Calculated properties

Calculations on FeCo2Ge3 (Cmmm) (partner: sapphire(0001), face: (0 0 1)) with DFT-PBEsol yield an adhesion work W_adh on a sapphire (0001) substrate (DFT-PBEsol) of 0.87 J m⁻².